Al substituting for Cu at the coincidence interface of Al-terminated θ-CuAl2(001) with Ti(0001), one antisite atom per 1.08 nm², matched at 3:15 surface cells, rotated by 15°, Ti strained by 0.1% and -3.6% by GGA-PBEsol (remark: not checked against measurements; an idealized interface, with no sites tried inside the Ti; the partner has distorted; the interface was relaxed in a higher electronic state; the antisite atom relaxes over 1 Å off that site) -> E_seg,min (from a substitutional site in bulk CuAl2, negative if bound) -0.62 eV
fluorinated monoclinic HfO2(-111), with 18.3 F per nm², band of the Hf-F stretch of F bonded to three Hf (mixed with the skeletal bend at Hf bonded to five F and four O; skeletal bend at Hf bonded to four F and three O; 5 modes per cell), A_cell = 1.3 nm² by GGA-PBEsol (remark: such values missed their lab check in r2SCAN+rVV10; less sure, as it couples to atoms that were held) -> mean harmonic wavenumber weighted by IR intensity 366 cm⁻¹